When the overall reaction RhH(PF3)4(g) + (1/3)CH3CH2I(g) → Rh(s) + 4PF3(g) + (1/6)I2(g) + (2/3)CH4(g) is calculated with optB88-vdW//rev-vdW-DF2 (remark: this method missed its lab check, putting depositions too far uphill), the ΔE_rxn (electronic) is 1.43 eV, the Δ_rG at 200 °C, p_i = 1 bar for every gas is -1.33 eV, the Δ_rG at 300 °C, p_i = 1 bar for every gas is -1.86 eV and the Δ_rG at 400 °C, p_i = 1 bar for every gas is -2.37 eV.
We ran optB88-vdW//rev-vdW-DF2 on the reaction Ru(PF3)5(g) + 15 H2(g) → Ru(s) + 5 PH3(g) + 15 HF(g) (remark: this method missed its lab check, putting depositions too far uphill) and found that its ΔE_rxn (electronic) is 10.01 eV, its Δ_rG at 200 °C, p_i = 1 bar for every gas is 6.57 eV, its Δ_rG at 300 °C, p_i = 1 bar for every gas is 5.65 eV and its Δ_rG at 400 °C, p_i = 1 bar for every gas is 4.77 eV.
When the gas-to-solid reaction forming one Mo(s) from MoF6(g) and 3/2 CH3OH(g), with 3/2 CO(g) and 6 HF(g) as by-products is calculated with RPBE//rev-vdW-DF2 (remark: this method missed its lab check, putting depositions too far uphill), the ΔE_rxn (electronic) is 3.28 eV, the Δ_rG at 200 °C, p_i = 1 bar for every gas is -0.36 eV, the Δ_rG at 300 °C, p_i = 1 bar for every gas is -1.05 eV and the Δ_rG at 400 °C, p_i = 1 bar for every gas is -1.75 eV.
We ran optB88-vdW//rev-vdW-DF2 on the reaction Ru(CH2CHCHCH2)(PhEt)(g) → Ru(s) + 8 C(s) + 4 CH4(g) (PhEt: ethylbenzene) (remark: this method missed its lab check, putting depositions too far uphill) and found that its ΔE_rxn (electronic) is -5.32 eV, its Δ_rG at 200 °C, p_i = 1 bar for every gas is -7.23 eV, its Δ_rG at 300 °C, p_i = 1 bar for every gas is -7.58 eV and its Δ_rG at 400 °C, p_i = 1 bar for every gas is -7.91 eV.
When the reaction Ir(acac)3(g) + 69/4 O2(g) → Ir(s) + 15 CO2(g) + 21/2 H2O(g) (acac: acetylacetonate) is calculated with optB88-vdW//rev-vdW-DF2 (remark: this method missed its lab check, putting depositions too far uphill), the ΔE_rxn (electronic) is -70.88 eV, the Δ_rG at 200 °C, p_i = 1 bar for every gas is -75.35 eV, the Δ_rG at 300 °C, p_i = 1 bar for every gas is -76.32 eV and the Δ_rG at 400 °C, p_i = 1 bar for every gas is -77.30 eV.
We ran RPBE//rev-vdW-DF2 on the reaction Ni(PF3)4(g) + SiCl4(g) + 2 H2(g) → NiSi(s) + 4 PF3(g) + 4 HCl(g) (remark: this method missed its lab check, putting depositions too far uphill) and found that its ΔE_rxn (electronic) is 3.27 eV, its Δ_rG at 200 °C, p_i = 1 bar for every gas is -0.03 eV, its Δ_rG at 300 °C, p_i = 1 bar for every gas is -0.66 eV and its Δ_rG at 400 °C, p_i = 1 bar for every gas is -1.28 eV.
We ran RPBE//rev-vdW-DF2 on the reaction 7/2 [AlH(CH3)2]2(g) + TiF4(g) → TiAl2(s) + 4 Al(CH3)2F(g) + AlH2(CH3)(g) + 5 CH4(g) (remark: this method missed its lab check, putting depositions too far uphill) and found that its ΔE_rxn (electronic) is -1.83 eV, its Δ_rG at 200 °C, p_i = 1 bar for every gas is -5.16 eV, its Δ_rG at 300 °C, p_i = 1 bar for every gas is -5.87 eV and its Δ_rG at 400 °C, p_i = 1 bar for every gas is -6.57 eV.
When the reaction 7 Al(CH3)3(g) + TiF4(g) → Al3Ti(s) + 4 AlF(g) + 21 CH3(g) is calculated with optB88-vdW//rev-vdW-DF2 (remark: this method missed its lab check, putting depositions too far uphill), the ΔE_rxn (electronic) is 41.64 eV, the Δ_rG at 200 °C, p_i = 1 bar for every gas is 28.87 eV, the Δ_rG at 300 °C, p_i = 1 bar for every gas is 26.60 eV and the Δ_rG at 400 °C, p_i = 1 bar for every gas is 24.37 eV.
We ran optB88-vdW//rev-vdW-DF2 on the reaction MoO2Cl2(g) + 5 SiH4(g) → MoSi2(s) + SiCl2(g) + 2 SiO(g) + 10 H2(g) (remark: this method missed its lab check, putting depositions too far uphill) and found that its ΔE_rxn (electronic) is 1.67 eV, its Δ_rG at 200 °C, p_i = 1 bar for every gas is -2.59 eV, its Δ_rG at 300 °C, p_i = 1 bar for every gas is -3.39 eV and its Δ_rG at 400 °C, p_i = 1 bar for every gas is -4.21 eV.
When the reaction [RuCl2(CO)3]2(g) + 8 SiHCl3(g) → Ru2Si3(s) + 5 SiCl4(g) + 6 CO(g) + 8 HCl(g) is calculated with RPBE//rev-vdW-DF2 (remark: this method missed its lab check, putting depositions too far uphill), the ΔE_rxn (electronic) is 5.67 eV, the Δ_rG at 200 °C, p_i = 1 bar for every gas is -1.03 eV, the Δ_rG at 300 °C, p_i = 1 bar for every gas is -2.31 eV and the Δ_rG at 400 °C, p_i = 1 bar for every gas is -3.57 eV.
We ran rev-vdW-DF2 on the reaction Co(tmeda)Cl2(g) + 3 Si2Cl6(g) → CoSi(s) + tmeda(g) + 5 SiCl4(g) (tmeda: tetramethylethylenediamine) (remark: this method missed its lab check, putting depositions too far uphill) and found that its ΔE_rxn (electronic) is -2.34 eV, its Δ_rG at 200 °C, p_i = 1 bar for every gas is -3.50 eV, its Δ_rG at 300 °C, p_i = 1 bar for every gas is -3.69 eV and its Δ_rG at 400 °C, p_i = 1 bar for every gas is -3.88 eV.
We ran optB88-vdW//rev-vdW-DF2 on the reaction 3 [AlH(CH3)2]2(g) + 1/2 [ScBr3]2(g) → Al3Sc(s) + 3 Al(CH3)2Br(g) + 6 CH4(g) (remark: this method missed its lab check, putting depositions too far uphill) and found that its ΔE_rxn (electronic) is -1.50 eV, its Δ_rG at 200 °C, p_i = 1 bar for every gas is -4.28 eV, its Δ_rG at 300 °C, p_i = 1 bar for every gas is -4.91 eV and its Δ_rG at 400 °C, p_i = 1 bar for every gas is -5.52 eV.